Calculated properties

compound; case; method; remark; Hf 4f7/2 binding energy (referenced to the vacuum level of the adsorbate-free surface, calibrated to one measured line) [eV]
bare monoclinic-phase HfO2 (001) substrate; "surface Hf atom (bonded to 5 O, and to Cl of the adsorbate; 0.6 Å below the adsorbate-free surface's top heavy atom) beside intact adsorbed HfCl4, adsorption density 0.95 nm⁻²"; r²SCAN ΔSCF on r²SCAN+rVV10 geometries; "its lab check passed, but had no case like this; the surface is metastable, as it has a lower form; partly dissociated, with a bond stretched by over 18%; its calibration, in a metal, may not carry over; a bond of the surface opens; less sure for a transition metal in a compound"; 22.33